First-principles data

r2SCAN+rVV10 gives YNiPb [P63/mmc] an average DOS within approximately ±0.2 eV of the Fermi level of 0.489 states/eV per atom.

PBEsol predicts that InSc4SeS2 [P2/m] has an average DOS within approximately ±0.2 eV of the Fermi level of 0.498 states/eV per atom, a G_VRH of 42.41 GPa, an E_VRH of 109.8 GPa, a polycrystalline Poisson's ratio ν (Hill average) of 0.295, a polycrystalline longitudinal sound velocity of 5.558 km s⁻¹ and a transverse acoustic velocity vT in polycrystalline form of 2.999 km s⁻¹.

vdW-DF3-opt2 gives ScZr4In [Cmmm] an average DOS within approximately ±0.2 eV of the Fermi level of 1.192 states/eV per atom.

PBEsol gives Nb2PtPd3 [Pmm2] (+1.5% biaxial strain in the (100) plane) an average DOS within approximately ±0.2 eV of the Fermi level of 0.604 states/eV per atom, an elastic strain energy of 8.455 meV atom⁻¹ and an average in-plane normal stress (+ tensile, − compressive) of 6.071 GPa.

HSE06 predicts that Ag2PdSe [Cmcm] has an average DOS within approximately ±0.2 eV of the Fermi level of 0.099 states/eV per atom.

vdW-DF-cx gives Ru2Ir3Cr [Amm2] (uniaxial [010] strain of -1%) an average DOS within approximately ±0.2 eV of the Fermi level of 0.763 states/eV per atom.

PBEsol+D3 gives HgSnBi2 [Fm-3m] (on the lattice of CdSnBi2) an average DOS within approximately ±0.2 eV of the Fermi level of 0.662 states/eV per atom and a mean Fermi velocity ⟨vF⟩ of 8.152 10⁵ m/s.

AM05 gives Sc2C [P-3m1] (at 4 GPa) an average DOS within approximately ±0.2 eV of the Fermi level of 0.871 states/eV per atom and a mean Fermi velocity ⟨vF⟩ of 2.054 10⁵ m/s.

HSE06 predicts that WSi [P4/nmm] has an average DOS within approximately ±0.2 eV of the Fermi level of 0.174 states/eV per atom and a mean Fermi velocity ⟨vF⟩ of 5.627 10⁵ m/s.

r2SCAN+D3(BJ) predicts that ReMo2S4Se2 [Cm] (-1.5% (001) biaxial strain) (remark: doubtful: the average over energy may be far from the value at the Fermi level itself, and can even change the other way) has an average DOS within approximately ±0.2 eV of the Fermi level of 0.526 states/eV per atom.

r2SCAN predicts that Nb5Ni2 [I4/mmm] has an average DOS within approximately ±0.2 eV of the Fermi level of 0.984 states/eV per atom.

OFR2 predicts that SnSe [I4/mmm] has an average DOS within approximately ±0.2 eV of the Fermi level of 0.071 states/eV per atom.

MGGAC gives VMo2Se6 [C2/m] an average DOS within approximately ±0.2 eV of the Fermi level of 0.274 states/eV per atom, a spin polarization near EF of 21.03 % and a largest atomic spin magnetic moment of 1.106 μ_B.

rev-vdW-DF2 predicts that GaZn2Y3 [P-3m1] (+2.4% (0001) biaxial strain) has an average DOS within approximately ±0.2 eV of the Fermi level of 0.930 states/eV per atom.

HSE06 predicts that Zn4NbTi [F-43m] has an average DOS within approximately ±0.2 eV of the Fermi level of 0.623 states/eV per atom.

MS1 gives Mn2Mo3V4 [P-3m1] (external pressure of 8 GPa) an average DOS within approximately ±0.2 eV of the Fermi level of 0.478 states/eV per atom.

r2SCAN gives Al4PtCoRh2 [R-3m] (+1% (0001) biaxial strain) an average DOS within approximately ±0.2 eV of the Fermi level of 0.218 states/eV per atom, a spin polarization near EF of 34.38 % and a largest atomic spin magnetic moment of 1.359 μ_B.

HISS gives ReCoIn [I4mm] an average DOS within approximately ±0.2 eV of the Fermi level of 0.312 states/eV per atom, a spin polarization near EF of -5.35 % and a largest atomic spin magnetic moment of 1.229 μ_B.

PBEsol gives Ag3NiAl2 [C2/m] an average DOS within approximately ±0.2 eV of the Fermi level of 0.331 states/eV per atom.

PBEsol gives FeMnS3 [P21/m] an average DOS within approximately ±0.2 eV of the Fermi level of 0.711 states/eV per atom, a spin polarization near EF of -32.45 % and a largest atomic spin magnetic moment of 2.197 μ_B.

r2SCAN gives GaIn2Mg [I-4m2] an average DOS within approximately ±0.2 eV of the Fermi level of 0.355 states/eV per atom and a mean Fermi velocity ⟨vF⟩ of 13.12 10⁵ m/s.

LDA predicts that B2 RuTa (external pressure of 3 GPa) has an average DOS within approximately ±0.2 eV of the Fermi level of 1.469 states/eV per atom and a mean Fermi velocity ⟨vF⟩ of 3.656 10⁵ m/s.

r2SCAN gives VZr8 [I4/mmm] (-1.5% (001) biaxial strain) an average DOS within approximately ±0.2 eV of the Fermi level of 1.628 states/eV per atom and an average in-plane normal stress (+ tensile, − compressive) of -1.071 GPa.

SCAN gives PdSn6Se2 [P-62m] an average DOS within approximately ±0.2 eV of the Fermi level of 0.388 states/eV per atom.

PBEsol gives Ba2IrO4 [I4/mmm] (-0.8% biaxial strain in the (100) plane) an average DOS within approximately ±0.2 eV of the Fermi level of 0.504 states/eV per atom, an elastic strain energy of 1.274 meV atom⁻¹ and an average in-plane normal stress (+ tensile, − compressive) of -1.756 GPa.

LDA predicts that PdPt2PTe [P21/m] has an average DOS within approximately ±0.2 eV of the Fermi level of 0.436 states/eV per atom.

GAM predicts that V2La2C3 [C2/m] (using the La2Cr2C3 cell parameters) has an average DOS within approximately ±0.2 eV of the Fermi level of 0.566 states/eV per atom.

HSE06 predicts that body-centered cubic elemental silver (uniaxial [001] strain of +2.4%) has an average DOS within approximately ±0.2 eV of the Fermi level of 0.243 states/eV per atom and a mean Fermi velocity ⟨vF⟩ of 16.05 10⁵ m/s.

rev-vdW-DF2 predicts that TaMoS2Se2 [P-6m2] has an average DOS within approximately ±0.2 eV of the Fermi level of 0.499 states/eV per atom.

rVV10 gives V5CuFe4 [P4/mmm] an average DOS within approximately ±0.2 eV of the Fermi level of 1.204 states/eV per atom, a spin polarization near EF of 19.48 %, a G_VRH of 65.29 GPa, an E_VRH of 177.1 GPa, an elastic modulus C11 of 297.4 GPa and an elastic modulus C12 of 130.4 GPa.

HSE06 gives MnWC2 [P63/mmc] (remark: doubtful: a missing or small moment may come from starting with too little spin, or none) an average DOS within approximately ±0.2 eV of the Fermi level of 0.261 states/eV per atom.

LAK gives lithium thioantimonate [I4/mmm] an average DOS within approximately ±0.2 eV of the Fermi level of 0.419 states/eV per atom.